Computed values

crystal; space group; system; theory; result; expt.
BiCs2H2In; Imm2; -; r²SCAN+rVV10 with independent particles and r²SCAN+rVV10's gap; "IPA optical dielectric constant 6.96; polarization anisotropy of the absorption onset 0.39 eV"; -
LiNSr; P4/nmm; gap: HSE06, wavelength: 589, thickness: 500; r²SCAN+rVV10 with independent particles and HSE06's gap; IPA optical dielectric constant 5.79; -
chalcopyrite GeP2Zn; -; -; r²SCAN with independent particles and r²SCAN's gap; "IPA optical dielectric constant 10.82; polarization anisotropy of the absorption onset 0.07 eV"; electronic permittivity 10.07 (chalcopyrite)
As4CdGe2Zn; I-4; -; r²SCAN with independent particles and r²SCAN's gap; "IPA optical dielectric constant 14.97; polarization anisotropy of the absorption onset 0.08 eV"; -
BaHgOTe; Cmc21; -; r²SCAN with independent particles and vdW-DF-cx's gap; "IPA optical dielectric constant 7.92; polarization anisotropy of the absorption onset 0.63 eV"; -
B2Ra3Se6; R-3c; -; r²SCAN+rVV10 with independent particles and HSE06's gap; "IPA optical dielectric constant 4.82; Abbe number (ν_d) 14.6; polarization anisotropy of the absorption onset 0.08 eV; α(589 nm) 0.00 per μm"; -
AlGaP2; R3m; -; an independent-particle absorption spectrum (r²SCAN, shifted to HSE06's gap); "IPA optical dielectric constant 7.98; Δn(ω→0) in the IPA 0.001; index of refraction n(λ → ∞) at the independent-particle level 2.82; polarization anisotropy of the absorption onset 0.23 eV; theoretical absorption onset offset E_onset − E_g 0.57 eV"; -
RbK2(TeO3)F; Cm; gap: HSE06, wavelength: 532, thickness: 500; r²SCAN with independent particles and HSE06's gap; IPA optical dielectric constant 2.74; -
baddeleyite-type FOSc; -; gap: HSE06, wavelength: 589, thickness: 500; r²SCAN with independent particles and HSE06's gap; IPA optical dielectric constant 3.29; -
BaSrS2; R-3m; gap: HSE06, wavelength: 589, thickness: 500; r²SCAN with independent particles and HSE06's gap; IPA optical dielectric constant 4.33; -
Br6Rb2S; Fm-3m; gap: HSE06, wavelength: 589, thickness: 500; r²SCAN+rVV10 with independent particles and HSE06's gap; IPA optical dielectric constant 5.97; -
GeO6Sr2Ti; Fm-3m; -; r²SCAN with independent particles and G0W0's gap; "IPA optical dielectric constant 4.16; Abbe number (ν_d) 32.8; polarization anisotropy of the absorption onset 0.00 eV; α(230 nm) 9.39 per μm"; -
BaTa2S4; Pmm2; -; r²SCAN+rVV10 with independent particles and HSE06's gap; "IPA optical dielectric constant 10.60; polarization anisotropy of the absorption onset 0.12 eV; photovoltaic efficiency limit for an absorber thickness of 500 nm 21.4 %; α(589 nm) 25.82 per μm"; -
orthorhombic SiS2; Ibam; -; r²SCAN+rVV10 with independent particles and HSE06's gap; "IPA optical dielectric constant 4.30; Abbe number (ν_d) 27.3; polarization anisotropy of the absorption onset 0.35 eV; photovoltaic efficiency limit for an absorber thickness of 500 nm 0.0 %; α(589 nm) 0.00 per μm"; -
BrNa3S; Pm-3m; gap: HSE06, wavelength: 589, thickness: 500; r²SCAN with independent particles and HSE06's gap; IPA optical dielectric constant 2.88; -
N2O3Zr3; Cmcm; -; r²SCAN with independent particles and HSE06's gap; "IPA optical dielectric constant 5.05; Abbe number (ν_d) 23.1; polarization anisotropy of the absorption onset 0.32 eV; α(589 nm) 0.00 per μm"; -
zinc-blende SiSn; -; -; r²SCAN+rVV10 with independent particles and G0W0's gap; "IPA optical dielectric constant 13.55; polarization anisotropy of the absorption onset 0.00 eV; photovoltaic efficiency limit for an absorber thickness of 500 nm 22.7 %; α(1064 nm) 0.00 per μm"; -
Li2MgN2Zn; R3m; -; r²SCAN+rVV10 with independent particles and HSE06's gap; "IPA optical dielectric constant 4.86; polarization anisotropy of the absorption onset 0.05 eV; photovoltaic efficiency limit for an absorber thickness of 500 nm 8.8 %; α(589 nm) 0.00 per μm"; -
SbSeBr; P3m1; -; r²SCAN+rVV10 with independent particles and r²SCAN+rVV10's gap; "IPA optical dielectric constant 10.86; polarization anisotropy of the absorption onset 0.12 eV"; -
Cl4F4Si3; Cc; -; r²SCAN+rVV10 with independent particles and HSE06's gap; "IPA optical dielectric constant 2.86; Abbe number (ν_d) 8.8; polarization anisotropy of the absorption onset 2.50 eV; photovoltaic efficiency limit for an absorber thickness of 500 nm 5.2 %; α(589 nm) 0.00 per μm"; -
HgNa4P2; R-3m; -; r²SCAN+rVV10 with independent particles and r²SCAN+rVV10's gap; "IPA optical dielectric constant 6.37; polarization anisotropy of the absorption onset 0.17 eV"; -
BaPd2S4; P21/m; -; r²SCAN+rVV10 with independent particles and HSE06's gap; "IPA optical dielectric constant 8.69; polarization anisotropy of the absorption onset 0.15 eV; photovoltaic efficiency limit for an absorber thickness of 500 nm 18.8 %; α(589 nm) 2.03 per μm"; -
Ba3CuSb3Zn; R3; -; an independent-particle absorption spectrum (r²SCAN, shifted to HSE06's gap); "IPA optical dielectric constant 10.37; polarization anisotropy of the absorption onset 0.16 eV; refractive-index anisotropy at 1550 nm 0.424; n at 1550 nm 3.34; theoretical absorption onset offset E_onset − E_g 0.49 eV"; -
Br2CsF; P4/mmm; -; r²SCAN+rVV10 with independent particles and HSE06's gap; "IPA optical dielectric constant 3.44; polarization anisotropy of the absorption onset 1.07 eV; photovoltaic efficiency limit for an absorber thickness of 500 nm 0.2 %; α(589 nm) 0.00 per μm"; -